DFT results

| crystal | space group | method | remark | result |
|---|---|---|---|---|
| MoN2F4 | #2 | rVV10 | - | magnetic moment 0.29 Bohr magnetons per atom |
| CaAl2Se4 | #82 | SOGGA | doubtful: it relaxed to a cell whose proportions differ from the given one's by over 8% | electron effective mass m* 0.25 m₀ |
| MgBeSi2As4 | #82 | PBEsol | - | atomic volume 21.1 Å³ per atom |
| TaNb5N6 | P-6 | LDA | - | atomic volume 11.3 Å³ per atom |